Simulation summary

With hybrid DFT (HSE06), we obtain for LuBiO$_{3}$ in R3c, no. 161 (remark: doubtful) a hole conductivity effective mass (directional harmonic mean) of 4.890 m_e.